When MnCu₁₄Zn in Amm2, No. 38 is calculated with r2SCAN+rVV10, the DOS near E_F (about ±0.4 eV) is 0.333 states/eV per atom, the spin polarization near E_F is -14.52 % and the largest local magnetic moment (spin contribution) is 3.973 μB.
When UFe₂P₂ in I4/mmm, No. 139 is calculated with PBEsol, the DOS near E_F (about ±0.4 eV) is 1.480 states/eV per atom, the spin polarization near E_F is 9.99 % and the largest local magnetic moment (spin contribution) is 0.275 μB.
We ran r2SCAN on La substituting for U in UCu2Si2 in I4/mmm (1 in 5) and found that its DOS near E_F (about ±0.4 eV) is 0.528 states/eV per atom, its spin polarization near E_F is 59.83 %, its M_tot per cell is 10.32 μB and its largest local magnetic moment (spin contribution) is 2.376 μB.
When neutral interstitial O (Oᵢ) in hexagonal Nb₅Ge₃ (32 atoms/cell) is calculated with LAK, the DOS near E_F (about ±0.4 eV) is 0.551 states/eV per atom.